DFT results

When a substitutional Cu impurity at the Ni site (12-fold site) in ZrNi12 (C2/m) (1/24 substitution) is calculated with HSE06, the density of states within about 0.4 eV of the Fermi level is 0.301 states/eV per atom, the spin polarisation near the Fermi level is -5.09 %, the net spin moment of the cell is 17.15 μB and the largest spin moment on one atom is 0.893 μB.